First-principles data

compound & symmetry & system & theory & average strain perpendicular to the loading direction [%] \\
\hline
LaYAl2O6 & #121 & +0.5% uniaxial strain along [001] & GGA-PBEsol & -0.153 \\